Computed values

amorphous Sb₅₄Te₄₆ | r2SCAN with HSE06's shift (remark: a learned potential made the glass; this method failed a lab check: Tauc gap, between like materials) | calculated Tauc gap: 0.503 eV
ZnGaSnSb3 in Imm2, holes | r2SCAN with spin–orbit coupling (remark: The undoped crystal's own electrons and holes change the coefficient by 10 μV/K or more up to 10¹⁹ per cm³ at 300 K, up to 10²⁰ at 600 K and up to 10²⁰ at 900 K, and the second set's often at heavier doping and lower temperature too. Those values, of which some even have their sign reversed, hang on the gap, and on giving electrons and holes the same relaxation time. r2SCAN can close a real gap) | thermoelectric power (TEP) at 900 K with doping of 1e+21 per cubic centimetre: 81 μV/K
scandium osmium boride ScOsB₂ in #62 | r2SCAN | size of the Os NMR quadrupolar coupling CQ: 357 MHz | maximum osmium nuclear quadrupole resonance (NQR) frequency: 186 MHz | EFG asymmetry (B): 0.71
scandium aluminum oxide Sc₃AlO in #194 | r2SCAN | interstitial electron count per f.u.: 0.10
Ba-Pt compound Ba₄Pt in #64 | r2SCAN+rVV10 | mean net atomic charge of Ba from Bader analysis: 0.51 e | mean net atomic charge of Pt from Bader analysis: -2.05 e
potassium manganese oxide K₂Mn₂O₃ in #14 | r2SCAN with spin–orbit coupling | magneto-crystalline anisotropy energy density K_MCA: 0.021 MJ/m³ | magnetic anisotropy energy (MAE): 0.0072 meV per magnetic atom
Ba2MgIn in Cmcm | r2SCAN | Vzz(Ba): 3.85 ×10²¹ V/m² | EFG asymmetry (Ba): 0.55 | size of the Ba NMR quadrupolar coupling CQ: 22.0 MHz | maximum barium nuclear quadrupole resonance (NQR) frequency: 11.5 MHz | Vzz(Mg): -1.70 ×10²¹ V/m² | EFG asymmetry (Mg): 0.61
MnOF in #92 | r2SCAN with spin–orbit coupling | Mn orbital magnetic moment (spin quantization axis along c): -0.009 μB | orbital magnetic moment of manganese with spins along the a axis: -0.010 μB
mercury cadmium selenide HgCd₂Se₃ in #9 | r2SCAN+rVV10 | u_rms(Hg) along a at 298 K: 0.195 Å | rms displacement of Hg along the b axis at 298 K: 0.198 Å | root mean square atomic displacement (Hg, ∥ c, 298 K): 0.199 Å | u_rms(Cd) along a at 298 K: 0.159 Å | rms displacement of Cd along the b axis at 298 K: 0.156 Å | root mean square atomic displacement (Cd, ∥ c, 298 K): 0.159 Å
Cs₈Br₃Cl₄ in #12 | r2SCAN+rVV10 | E_f: -2.0 eV atom⁻¹
rhombohedral Bi2Se3 in R-3m, holes | r2SCAN with spin–orbit coupling (remark: The undoped crystal's own electrons and holes change the coefficient by 10 μV/K or more up to 10¹⁸ per cm³ at 300 K, up to 10¹⁹ at 600 K and up to 10²⁰ at 900 K, and the second set's often at heavier doping and lower temperature too. Those values, of which some even have their sign reversed, hang on the gap, and on giving electrons and holes the same relaxation time. r2SCAN usually makes a gap too narrow. HSE06 gives these bands a gap of 0.09 eV) | thermoelectric power (TEP) at 600 K with doping of 1e+18 per cubic centimetre: -12 μV/K
Ba₅TaN₄F₂ in #38 | r2SCAN | n(Ba 5p) per atom summed over filled states: 5.9 | Ba 5p-band center vs. VBM (occupied states): -14.15 eV | n(Ta 5d) per atom summed over filled states: 2.9 | Ta 5d-band center vs. VBM (occupied states): -3.76 eV | n(N 2p) per atom summed over filled states: 4.5 | N 2p-band center vs. VBM (occupied states): -2.95 eV
Sr-Ir-In compound Sr₃IrIn in #59, 193Ir Mössbauer spectrum | r2SCAN | quadrupolar splitting for Ir: 1.69 mm/s | Vzz(Ir): 9.86 ×10²¹ V/m² | EFG asymmetry (Ir): 0.84
lanthanum vanadium germanide LaVGe in #129 | r2SCAN with spin–orbit coupling | orbital magnetic moment of lanthanum with spins along the a axis: -0.014 μB | La orbital magnetic moment (spin quantization axis along c): -0.014 μB
Sc-Ni-Zn compound ScNi₁₅Zn₄ in #123 | r2SCAN with spin–orbit coupling | magneto-crystalline anisotropy energy density K_MCA: -0.0043 MJ/m³ | magnetic anisotropy energy (MAE): -0.0004 meV per magnetic atom
Zr-Rh-Au-Zn compound Zr₃Rh₂AuZn₃ in #189 | r2SCAN | Vzz(Au): 21.2 ×10²¹ V/m² | EFG asymmetry (Au): 0.00 | size of the Au NMR quadrupolar coupling CQ: 281 MHz | maximum gold nuclear quadrupole resonance (NQR) frequency: 140 MHz
Ag₂Ga₂Se₃S in #5 | GW (G0W0 from r2SCAN) | calculated bandgap energy: 1.9 eV
Zn3Te2Se in Cc | r2SCAN+rVV10 | u_rms(Zn) along a at 298 K: 0.118 Å | rms displacement of Zn along the b axis at 298 K: 0.117 Å | root mean square atomic displacement (Zn, ∥ c, 298 K): 0.118 Å | u_rms(Te) along a at 298 K: 0.101 Å | rms displacement of Te along the b axis at 298 K: 0.100 Å | root mean square atomic displacement (Te, ∥ c, 298 K): 0.102 Å
indium sulfide InS in #187, hole-type charge carriers | r2SCAN with spin–orbit coupling | thermoelectric power (TEP) at 900 K with doping of 1e+21 per cubic centimetre: 70 μV/K
Co₄As₃S₅ in #146 | r2SCAN with spin–orbit coupling | magneto-crystalline anisotropy energy density K_MCA: 0.10 MJ/m³ | magnetic anisotropy energy (MAE): 0.037 meV per magnetic atom
amorphous Ti1O1.71N0.19 on GaN | r2SCAN with hybrid band edges (remark: a learned potential made the glass; this method failed a lab check: barrier for electrons) | electron injection barrier: 0.563 eV
Tl3Mn2Cl2F5 in I4/mmm | r2SCAN with spin–orbit coupling | magneto-crystalline anisotropy energy density K_MCA: 0.014 MJ/m³ | magnetic anisotropy energy (MAE): 0.010 meV per magnetic atom
Fe-Rh compound Fe₂Rh in #65 | r2SCAN with spin–orbit coupling | Rh orbital magnetic moment (spin quantization axis along c): 0.064 μB | orbital magnetic moment of rhodium with spins along the a axis: 0.061 μB
yttrium platinum silicide YPtSi in #187 | r2SCAN | Vzz(Pt): 29.7 ×10²¹ V/m² | EFG asymmetry (Pt): 0.00
KLiPuS3 in Cmcm | r2SCAN | size of the Li NMR quadrupolar coupling CQ: 0.047 MHz
Mn-Pd-Al compound MnPd₅Al in #123 | r2SCAN with spin–orbit coupling | magneto-crystalline anisotropy energy density K_MCA: -0.11 MJ/m³ | magnetic anisotropy energy (MAE): -0.075 meV per magnetic atom
Y-Pt-Au compound Y₈PtAu₂ in #12 | r2SCAN | N(EF): 0.64 per eV per atom | bare linear specific-heat coefficient γb: 16.6 mJ/(mol K²)
platinum gold antimonide PtAu₂Sb₆ in #162 | r2SCAN+rVV10 | Vzz(Pt): -2.87 ×10²¹ V/m² | EFG asymmetry (Pt): 0.00 | Vzz(Au): -1.30 ×10²¹ V/m² | EFG asymmetry (Au): 0.00 | size of the Au NMR quadrupolar coupling CQ: 17.2 MHz | maximum gold nuclear quadrupole resonance (NQR) frequency: 8.58 MHz
amorphous Fe80B12Co8 | r2SCAN (remark: a learned potential made the glass) | Young's modulus of elasticity: 129.986 GPa
delafossite AgAlO2 in R-3m, Fe on Al's site, in equilibrium with the phases into which the crystal would decompose | r2SCAN with HSE06 band edges | formation energy for EF in the middle of the band gap: 0.40 eV
Fe-Co-Rh compound Fe₂CoRh in #123 | r2SCAN with spin–orbit coupling | magneto-crystalline anisotropy energy density K_MCA: -0.0026 MJ/m³ | magnetic anisotropy energy (MAE): -0.0003 meV per magnetic atom
Li₃V₂O₄F₂ in #11 | r2SCAN+U shifted to the HSE06 gap | α_dir(589 nm): 7.4 per μm